Formula, Method, Remark, Valence offset (film less substrate) [eV], Conduction offset (film less substrate) [eV]
film of PbTe(110) on SrZrN₂(10-14), r2SCAN+rVV10 with HSE06 band edges, -, -0.0157, -0.778
film of CaF₂(111) on LuN(100), r2SCAN+rVV10 with HSE06 band edges, -, -6.10, 2.33
film of cubic GeTe(110) on SiO₂(100) [P4₁2₁2], r2SCAN+rVV10 with HSE06 band edges, -, 4.52, -2.75
film of SrIn₂O₄(001) on BAs(110), r2SCAN+rVV10 with HSE06 band edges, -, -3.57, -1.84
"film of trigonal La₂O₃(0001) on WSe₂(0001), fit 2", r2SCAN+rVV10 with HSE06 band edges, -, -1.82, 2.04
"film of tetragonal BaTiO₃(110) on ZnAl₂O₄(110), fit 2", r2SCAN+rVV10 with HSE06 band edges, -, 0.292, -2.46
film of MgTe(10-10) on Cu₂ZnSiS₄(010), r2SCAN+rVV10 with HSE06 band edges, -, 0.148, 0.561
"film of K₃As(0001) on Si(111), fit 2", r2SCAN+rVV10 with HSE06 band edges, -, -0.143, -0.530
film of B₆P(10-11) on MgH₂(100), r2SCAN+rVV10 with HSE06 band edges, -, 1.64, -0.0352
"film of KLaTe₂(11-20) on Si(111), fit 3", r2SCAN+rVV10 with HSE06 band edges, -, -0.737, 0.107
film of RbNdO₂(10-14) on Cu₂ZnSnS₄(001), r2SCAN+rVV10 with HSE06 band edges, 4f levels left out, -1.90, 1.56
Fm-3m SrS(100) on I-42m Ag2BaGeS4(001), r2SCAN+rVV10 with HSE06 band edges, -, -0.597, 1.19
"P21/c Sr2B2O5(100) on Fm-3m CaF2(110), fit 2", r2SCAN+rVV10 with HSE06 band edges, -, 3.08, -0.245
film of LaOF(100) on BP(110), r2SCAN+rVV10 with HSE06 band edges, -, -0.248, 4.20
film of InSb(110) on CaTiO₃(001), r2SCAN+rVV10 with HSE06 band edges, -, 3.40, -0.311
C2/m MgMoO4(110) on P4/nmm LaOF(100), r2SCAN+rVV10 with HSE06 band edges, -, -0.851, -2.13